Computed values

Formula, Case, Method, Remark, Result
a 5-atom Fe cluster on Mo(110), unreacted with the surface, r2SCAN+rVV10, this method missed its lab check, ΔE(upright or heaped − flat-lying) 1.18 eV
the reaction SiH3Cl* → SiH3* + Cl* on Ru/Si-terminated CsCl-type RuSi(110) precovered with 12.3 F per nm², 0.97 nm² cell, optB88-vdW//rev-vdW-DF2, "the same calculation in rev-vdW-DF2 missed its lab check on clean surfaces' barriers; the surface itself rearranges; the layer rearranges into a lower form than its reference; an adsorbed state may be short-lived; it may split as it lands; the layer has a lower arrangement that the search missed; the barrier may be far too high, as the path may not begin at the reactant's lowest pose; counts from the reactant's rearranged layer; the top may be too high, as its layer is in a higher form than the reactant's; may include a further rebuilding of the surface; only an estimate, as no saddle converged", activation energy from the adsorbed reactant 1.75 eV